{"formula": "interstitial H near the interface of amorphous ZrO2 on amorphous SiO2", "case": "4.6 Å into the amorphous ZrO2 from interface 1, bonded to 1 O at charge +1, bonded to 3 Zr at charge -1", "xc": "HISS", "remark": "one site in one model; shallow levels aren't counted; its depth differs with its charge", "stable charge state q at EF = EV (amorphous ZrO2) [e]": 1, "stable charge state with the Fermi level at the conduction band minimum of a-ZrO2 [e]": -1}
{"formula": "H_i point defect near the interface of a-ZrO2 on a-Al2O3", "case": "site in a-Al2O3 at 0.6 Å from interface no. 1, bound to 1 O in the +1 state and to 2 Zr in the -1 state", "xc": "TASK", "remark": "one site in one model; shallow levels aren't counted", "stable charge state q at EF = EV (amorphous ZrO2) [e]": 1, "stable charge state with the Fermi level at the conduction band minimum of a-ZrO2 [e]": -1}